First-principles data

GGA-PBEsol run on TiAg3S4 in P-43m (remark: without LO-TO splitting) finished: top zone-centre optical mode = 410 1/cm
GGA-PBEsol run on BaRhInSn in R3m (remark: without LO-TO splitting) finished: top zone-centre optical mode = 168 1/cm